DFT results

According to DFT (PBEsol), the band of the antisymmetric Si-O stretch of O bonded to two Si (one mode per cell) at the reacting site after the step O-H* + SiMe3(NMe2) → O-SiMe3* + HNMe2 on α-quartz SiO2(0001) with 9.7 geminal silanols per nm² (in-plane cell area of 1.4 nm²) (remark: not checked against measurements; the product may have lower forms; rough, from few k-points) has an IIR per cell (in-plane, x + y) of 120 km/mol.